DFT results

La-site Zr (Zr_La) in perovskite lanthanum rhodium oxide (in the growth that favours it most) was studied in r2SCAN with HSE06 band edges (remark: further charges may be stable), where its formation energy with Fermi level at valence band top (charge +1) equals -0.16 eV.